First-principles data

The band of the bend of OH bonded to Si (mixed with the motion of the slab's own bonds; Si-O stretch of OH bonded to Si; the 2nd highest in wavenumber of 3 such; one mode per cell) at the reacting site before the step O-H* + Si(nPr)(OMe)3 → O-Si(OMe)3* + C3H8 on a-SiO2 surface at a coverage of 4.1 OH/nm² (A_cell = 1.5 nm²) was studied in PBEsol (remark: not checked against measurements; one small patch, and a learned potential made the glass; less sure, as it couples to atoms that were held), where its IR band intensity per simulation cell (electric field along the surface normal) equals 55 km/mol. Within rev-vdW-DF2, the band of the bend of OH bonded to two Zn (the lower in wavenumber of 2 such; 2 modes per cell) at the reacting site after the step O-MoO2Cl* + H2O → O-MoO2(OH)* + HCl (earlier: MoO2Cl2 binds at O-H and loses Cl as HCl) on a-InGaZnO4 surface at a coverage of 6.9 OH/nm² (A_cell = 1.2 nm²) (remark: not checked against measurements; one small patch, and a learned potential made the glass; the product may have lower forms) is found to have an IR band intensity per simulation cell (electric field along the surface normal) of 25 km/mol.